First-principles data

formula  space group  theory  remark  result
Ca4Al6PoO12  I-43m  r2SCAN with spin–orbit coupling  -  valence spin splitting 0.00 meV; conduction spin splitting 0.00 meV
HP-Bi2O3  P31c  r2SCAN with spin–orbit coupling  -  valence spin splitting 1 meV; conduction spin splitting 4 meV; conduction spin splitting coefficient α 0.21 eV Å
Sb2Te3  C2/m  r2SCAN with spin–orbit coupling  -  valence spin splitting 0.00 meV; valence spin splitting coefficient α 0.00 eV Å; conduction spin splitting 0.00 meV; conduction spin splitting coefficient α 0.00 eV Å
Cs3RbK2Bi2  P3m1  r2SCAN with spin–orbit coupling  -  valence spin splitting 0.00 meV; conduction spin splitting 0.00 meV
Rb6AlSb3  P21/m  r2SCAN with spin–orbit coupling  -  valence spin splitting 0.00 meV; valence spin splitting coefficient α 0.00 eV Å; conduction spin splitting 0.00 meV; conduction spin splitting coefficient α 0.00 eV Å
TlBeGaCl4  P21/m  r2SCAN with spin–orbit coupling  -  valence spin splitting 0.00 meV; valence spin splitting coefficient α 0.00 eV Å; conduction spin splitting 0.00 meV; conduction spin splitting coefficient α 0.00 eV Å
Cs2Mg3SiAs4  C222  r2SCAN with spin–orbit coupling  -  valence spin splitting 0.00 meV; valence spin splitting coefficient α 0.08 eV Å; conduction spin splitting 0.00 meV; conduction spin splitting coefficient α 0.09 eV Å
Al2GeS  I-42d  r2SCAN with spin–orbit coupling  -  valence spin splitting 12 meV; conduction spin splitting 0.00 meV
ordered Cd0.5Zn0.5O  I-42d  r2SCAN with spin–orbit coupling  -  valence spin splitting 0.00 meV; valence spin splitting coefficient α 0.08 eV Å; conduction spin splitting 0.00 meV
Fr3(HSeO4)(SeO4)  Cm  r2SCAN with spin–orbit coupling  -  valence spin splitting 7 meV; conduction spin splitting 0.00 meV
AgMg2GaS4  I-42m  r2SCAN with spin–orbit coupling  -  valence spin splitting 20 meV; conduction spin splitting 0.00 meV
BaIn2O4  P21/m  r2SCAN with spin–orbit coupling  -  valence spin splitting 0.00 meV; valence spin splitting coefficient α 0.00 eV Å; conduction spin splitting 0.00 meV; conduction spin splitting coefficient α 0.00 eV Å
C6H12CaO14P2  P-1  r2SCAN with spin–orbit coupling  -  valence spin splitting 0.00 meV; valence spin splitting coefficient α 0.00 eV Å; conduction spin splitting 0.00 meV; conduction spin splitting coefficient α 0.00 eV Å
Ba2TeSe4  P21/m  r2SCAN with spin–orbit coupling  -  valence spin splitting 0.00 meV; valence spin splitting coefficient α 0.00 eV Å; conduction spin splitting 0.00 meV; conduction spin splitting coefficient α 0.00 eV Å
CsRbHfO3  Cmcm  r2SCAN with spin–orbit coupling  -  valence spin splitting 0.00 meV; valence spin splitting coefficient α 0.00 eV Å; conduction spin splitting 0.00 meV; conduction spin splitting coefficient α 0.00 eV Å
LaZrF7  P21  r2SCAN with spin–orbit coupling  -  valence spin splitting 1 meV; conduction spin splitting 6 meV
Cs2AgNpO6  I4/mmm  r2SCAN with spin–orbit coupling  Its Ag is formally divalent, but has no moment here. Opposed spins weren't tried, and may lie lower and have a far wider gap, so this state and its values may be false  valence spin splitting 0.00 meV; valence spin splitting coefficient α 0.00 eV Å; conduction spin splitting 0.00 meV; conduction spin splitting coefficient α 0.00 eV Å
Cs2SrCaAs2  P-4m2  r2SCAN with spin–orbit coupling  -  valence spin splitting 6 meV; valence spin splitting coefficient α 0.06 eV Å; conduction spin splitting 0.00 meV
Rb2S3  Cmc21  r2SCAN with spin–orbit coupling  -  valence spin splitting 6 meV; conduction spin splitting 0.00 meV
NaPb2InCl6  R3  r2SCAN with spin–orbit coupling  -  valence spin splitting 0.00 meV; conduction spin splitting 490 meV
Cs2(NH3)H2  Cm  r2SCAN with spin–orbit coupling  -  valence spin splitting 0.00 meV; valence spin splitting coefficient α 0.05 eV Å; conduction spin splitting 11 meV
NaLuO2  R-3m  r2SCAN with spin–orbit coupling  -  valence spin splitting 0.00 meV; valence spin splitting coefficient α 0.00 eV Å; conduction spin splitting 0.00 meV; conduction spin splitting coefficient α 0.00 eV Å
SrHgBe2F8  C2/m  r2SCAN with spin–orbit coupling  -  valence spin splitting 0.00 meV; valence spin splitting coefficient α 0.00 eV Å; conduction spin splitting 0.00 meV; conduction spin splitting coefficient α 0.00 eV Å
MgSnF4  P-1  r2SCAN with spin–orbit coupling  -  valence spin splitting 0.00 meV; valence spin splitting coefficient α 0.00 eV Å; conduction spin splitting 0.00 meV; conduction spin splitting coefficient α 0.00 eV Å